| formula | case | method | remark | result |
|---|---|---|---|---|
| gaseous GaCl2(NC4H8) | name: dichloro(pyrrolidino)gallium | r2SCAN-D4//ωB97X-D3(BJ) | this method's mean absolute error is over its lab check's limit | vertical ionization energy 8.43 eV |
| gaseous Os(OH)2 | name: dihydroxoosmium | B2GP-PLYP-D3(BJ)//ωB97X-D3(BJ) | not checked against measurements; a ground state's spin is unsure; not a one-electron transition, so may not be a spectrum's first strong band | vertical ionization energy 8.28 eV |
| gaseous TiCp2Cl2 | name: dichlorobis(cyclopentadienyl)titanium | PBE0-D3(BJ)//ωB97X-D3(BJ) | not checked against measurements | vertical ionization energy 8.18 eV; adiabatic ionization energy 7.97 eV; vertical electron affinity 1.43 eV; adiabatic electron affinity 1.85 eV; anion vertical detachment energy 2.04 eV |
| gaseous P(SH)3 | name: tris(sulfanyl)phosphine | B2GP-PLYP-D3(BJ)//ωB97X-D3(BJ) | not checked against measurements | vertical ionization energy 8.70 eV; adiabatic ionization energy 8.35 eV; adiabatic electron affinity (the anion is in loosely held pieces) 1.22 eV; anion vertical detachment energy (the anion is in loosely held pieces) 1.94 eV |
| gaseous SeCl3 | name: selenium trichloride | B2GP-PLYP-D3(BJ)//ωB97X-D3(BJ) | not checked against measurements | vertical ionization energy 9.44 eV; adiabatic ionization energy 8.09 eV; vertical electron affinity 2.97 eV; anion vertical detachment energy 4.19 eV |
| gaseous GeCl4(NH3) | name: amminetetrachlorogermanium | PBE0-D3(BJ)//ωB97X-D3(BJ) | not checked against measurements | vertical ionization energy 10.48 eV; vertical electron affinity 0.74 eV; adiabatic electron affinity (the anion is in loosely held pieces) 2.06 eV; anion vertical detachment energy (the anion is in loosely held pieces) 3.68 eV |
| gaseous BCl(NMe2) | name: chloro(dimethylamido)boron | CCSD(T)//ωB97X-D3(BJ) | not checked against measurements | vertical ionization energy 7.85 eV; adiabatic ionization energy 6.43 eV; vertical electron affinity 0.17 eV; adiabatic electron affinity 0.61 eV; anion vertical detachment energy 1.15 eV |
| gaseous GaH3(PH3) | name: trihydrido(phosphine)gallium | CCSD(T)//ωB97X-D3(BJ) | not checked against measurements | vertical ionization energy 10.28 eV; adiabatic ionization energy (the cation is in loosely held pieces) 8.22 eV; adiabatic electron affinity (the anion is rearranged) 0.05 eV; anion vertical detachment energy (the anion is rearranged) 2.24 eV |
| gaseous MnO3 | name: manganese trioxide | B2GP-PLYP-D3(BJ)//ωB97X-D3(BJ) | the double hybrid and the other functionals disagree; spin-contaminated; an electronic state is unsure | vertical ionization energy 16.56 eV |
| gaseous SiMeI | name: iodo(methyl)silicon | ωB97M-V//ωB97X-D3(BJ) | not checked against measurements | vertical ionization energy 8.65 eV; adiabatic ionization energy 8.31 eV; vertical electron affinity 0.89 eV; adiabatic electron affinity 1.10 eV; anion vertical detachment energy 1.20 eV |
| gaseous Ag(Me-amd) | name: (N,N'-dimethylacetamidinato)silver | B2GP-PLYP-D3(BJ)//ωB97X-D3(BJ) | not checked against measurements | vertical ionization energy 6.91 eV; adiabatic ionization energy 6.73 eV; vertical electron affinity 0.53 eV; adiabatic electron affinity (the anion is rearranged) 0.93 eV; anion vertical detachment energy (the anion is rearranged) 1.58 eV |
| gaseous Bi(SH) | name: (sulfanyl)bismuth | CCSD(T)//ωB97X-D3(BJ) | not checked against measurements | vertical ionization energy 7.71 eV; adiabatic ionization energy 7.76 eV; vertical electron affinity 1.29 eV; adiabatic electron affinity 1.41 eV; anion vertical detachment energy 1.39 eV |
| gaseous Ru(allyl)(CO)2 | name: (allyl)dicarbonylruthenium | ωB97M-V//ωB97X-D3(BJ) | not checked against measurements | vertical ionization energy 8.35 eV; adiabatic ionization energy 7.23 eV; vertical electron affinity 1.37 eV; adiabatic electron affinity 1.54 eV; anion vertical detachment energy 1.75 eV |
| gaseous SiHBrI | name: bromoiodosilyl radical | CCSD(T)//ωB97X-D3(BJ) | not checked against measurements | vertical ionization energy 8.33 eV; vertical electron affinity 1.80 eV; adiabatic electron affinity 2.69 eV; anion vertical detachment energy 3.30 eV |
| gaseous Mo(NtBu)Br | name: bromo(tert-butylimido)molybdenum | r2SCAN-D4//ωB97X-D3(BJ) | not checked against measurements | vertical ionization energy 7.83 eV; adiabatic ionization energy 7.21 eV; vertical electron affinity 0.86 eV; adiabatic electron affinity 0.93 eV; anion vertical detachment energy 0.94 eV |
| gaseous TaF4Cl | name: chlorotetrafluorotantalum | CCSD(T)//ωB97X-D3(BJ) | not checked against measurements | vertical ionization energy 13.05 eV; adiabatic ionization energy 11.33 eV; vertical electron affinity 0.87 eV; adiabatic electron affinity 1.50 eV; anion vertical detachment energy 2.16 eV |
| gaseous SnCl2(thf) | name: dichloro(tetrahydrofuran)tin | PBE0-D3(BJ)//ωB97X-D3(BJ) | not checked against measurements | vertical ionization energy 8.95 eV; adiabatic ionization energy 8.43 eV; adiabatic electron affinity (the anion is in loosely held pieces) 1.11 eV; anion vertical detachment energy (the anion is in loosely held pieces) 1.96 eV |
| gaseous P(SH)2 | name: bis(sulfanyl)phosphorus | PBE0-D3(BJ)//ωB97X-D3(BJ) | not checked against measurements | vertical ionization energy 7.59 eV; adiabatic ionization energy 7.43 eV; vertical electron affinity 0.76 eV; adiabatic electron affinity 1.62 eV; anion vertical detachment energy 1.99 eV |
| gaseous SiHEt2 | name: diethylhydridosilicon | B2GP-PLYP-D3(BJ)//ωB97X-D3(BJ) | not checked against measurements | vertical ionization energy 7.43 eV; adiabatic ionization energy 6.50 eV; vertical electron affinity 0.36 eV; anion vertical detachment energy 1.44 eV |
| gaseous TiCl3(OPh) | name: trichloro(phenoxo)titanium | B2GP-PLYP-D3(BJ)//ωB97X-D3(BJ) | not checked against measurements | vertical ionization energy 9.12 eV; adiabatic ionization energy 8.66 eV; vertical electron affinity 1.58 eV; adiabatic electron affinity 2.29 eV; anion vertical detachment energy 2.74 eV |
| gaseous RhI4 | name: rhodium tetraiodide | ωB97M-V//ωB97X-D3(BJ) | not checked against measurements; unsure, as CCSD(T) disagrees; spin-contaminated | vertical ionization energy 8.88 eV |
| gaseous SiHI2 | name: diiodosilyl radical | r2SCAN-D4//ωB97X-D3(BJ) | not checked against measurements | vertical ionization energy 8.18 eV; vertical electron affinity 1.69 eV; adiabatic electron affinity 2.59 eV; anion vertical detachment energy 3.05 eV |
| gaseous ZrF4(OMe2) | name: (dimethyl ether)tetrafluorozirconium | B2GP-PLYP-D3(BJ)//ωB97X-D3(BJ) | not checked against measurements | vertical ionization energy 11.77 eV; adiabatic ionization energy (the cation is in loosely held pieces) 10.46 eV |
| gaseous PbOCl | name: chlorooxolead | r2SCAN-D4//ωB97X-D3(BJ) | not checked against measurements | vertical ionization energy 10.06 eV; adiabatic ionization energy (the cation is rearranged) 8.51 eV; vertical electron affinity 2.57 eV; adiabatic electron affinity 2.98 eV; anion vertical detachment energy 3.36 eV |